formula; symmetry; case; method; remark; electron effective mass [m0]
C7Cl5N; Pc, No. 7; -; r2SCAN+D3(BJ); -; 2.65
C5H5BrClN; Pca21; at 1.5 GPa; HSE06+D3(BJ); -; 2.61
YVNO; P4/mmm, No. 123; -; DFT-r2SCAN; -; 0.37
LiLuS2; R-3m, No. 166; under biaxial strain of -1.5% in the (0001) plane; DFT (LDA); -; 0.37
ZrMo2O8; P-3m1; +1% uniaxial strain along [11-20]; r2SCAN+rVV10; doubtful: the cells may differ in a second way, such as a distortion that only some of them made, so their differences needn't come from the stated change; 1.03
β-berlinite (AlPO4); -; under biaxial strain of -2% in the (0001) plane; DFT-PBEsol; -; 0.54
TiN2O6F2; P-3m1, No. 164; -; HSE06+D3; -; 0.97
ordered RbTe0.75Se0.25; Pm, No. 6; under biaxial strain of +1.5% in the (001) plane; DFT-HSE06; -; 0.73
C22F14; C2/m, No. 12; -; r2SCAN+D3(BJ); doubtful; 1.40
MgZn5O6; C222, No. 21; under biaxial strain of +0.8% in the (010) plane; vdW-DF-cx; -; 0.19
Bi2S2Se; R3m, No. 160; -; rev-vdW-DF2; doubtful; 0.18
Cs3SO4H; P-43m; -; MGGAC; -; 0.58